With r2SCAN+rVV10, we obtain for Ba2GaAsO (P21/m) (at 300 K) a frequency below which phonons contribute 50% of κ_L of 39 cm⁻¹ and a frequency below which phonons contribute 90% of κ_L of 109 cm⁻¹.
Calculations on dehydrated dioptase (copper metasilicate) (at 300 K) with r²SCAN yield a frequency below which phonons contribute 50% of κ_L of 56 cm⁻¹ and a frequency below which phonons contribute 90% of κ_L of 167 cm⁻¹.
Calculations on Cu2GaAlTe4 (I-42m) (at 300 K) with r2SCAN+rVV10 yield a frequency below which phonons contribute 50% of κ_L of 35 cm⁻¹ and a frequency below which phonons contribute 90% of κ_L of 77 cm⁻¹.
Calculations on InPSe3S (P1, No. 1) (at 600 K) with r2SCAN+rVV10 yield a frequency below which phonons contribute 50% of κ_L of 30 cm⁻¹ and a frequency below which phonons contribute 90% of κ_L of 55 cm⁻¹.